DFT results

According to SCAN, the (110) surface of rutile SnO2 [P42/mnm] (10.1 Å film) (remark: doubtful: it includes the strain energy of another functional's geometry) has a surface energy γ of 1.43 J/m^2. According to PBEsol, the (010) surface plane of IrPtGeSi [P21/m] (5.4 Å thin film) has a surface energy γ of 1.89 J/m^2. According to PBE, the (001) surface of MnP-type PtGe [Pnma] (6.2 Å film) has a surface energy γ of 1.02 J/m^2. At the PBEsol level, the (010) surface of B3SbAs2 [Imm2] (5.2 Å film) shows a surface energy γ of 1.64 J/m^2.